BaAgRbI$_{4}$ (P2$_{1}$/m) / r2SCAN+rVV10 / computed band gap 3.3 eV
CaMgIn4S8 (R3m) / DFT-HSE06 / computed band gap 1.5 eV